Simulation summary

Q: What does r2SCAN give for half-Heusler CoSnTa?
A: The computed band gap is 1.21 eV.

Q: What does r2SCAN give for Lu7Pt16Cu8Si (space group P4/mmm)?
A: The computed band gap is 0.00 eV.

Task: estimate the HSE06 result for AsHf7O16 (space group P1, no. 1).
Answer: computed band gap 3.84 eV

Q: What does G0W0 with spin-orbit coupling give for O24S2Se4Sn3 (space group P-1, no. 2)?
A: The computed band gap is 5.67 eV.

Task: estimate the PBE0 result for AlGeO28Si7Y7 (space group P1, no. 1).
Answer: computed band gap 6.78 eV

Q: What does HSE06 give for Sb2SiTe4 (space group R-3m, no. 166) (remark: without spin-orbit coupling)?
A: The computed band gap is 0.28 eV.

Task: estimate the HSE06 result for STi (space group R3m, no. 160).
Answer: computed band gap 0.00 eV

Q: What does DD-r2SCANH with spin-orbit coupling give for B2ClMg2N5Y2 (space group R-3m, no. 166)?
A: The computed band gap is 3.65 eV.

Task: estimate the HSE06 result for Ba2TeSe5 (space group Cmm2).
Answer: computed band gap 1.85 eV

Task: estimate the DD-r2SCANH with spin-orbit coupling result for hexagonal GaO3Y (space group P63cm, no. 185).
Answer: computed band gap 5.93 eV

Task: estimate the HSE06 result for Al7BN8 (space group Cm).
Answer: computed band gap 5.09 eV

Q: What does HSE06 give for Ba3SiTe5 (space group P4/ncc)?
A: The computed band gap is 1.41 eV.